DFT results

With r2SCAN+rVV10, we obtain for the reaction Ga-O-H* + SiCl4 → Ga-O-SiCl3* + HCl (next cycle's ligand exchange; following O-H* + GaMe3 → O-GaMe2* + CH4 and then O-GaMe2* + H2O → O-GaMe(OH)* + CH4 and then O-GaMe(OH)* + H2O → O-Ga(OH)2* + CH4; the grafted Ga is bonded to one O and one OH of the surface) on α-cristobalite SiO2(101) with a single-silanol density of 4.9 nm⁻² (lateral cell size 1.63 nm²) (remark: the saddle covers only part of the step; the starting surface has a lower form; charges from the smooth valence density) a q_Bader(reacting O) at the TS of -1.33 e, a q_Bader(reacting H) at the TS of 0.66 e, a q_Bader(reacting Si) at the TS of 2.88 e and a q_Bader(reacting Cl) at the TS of -0.71 e.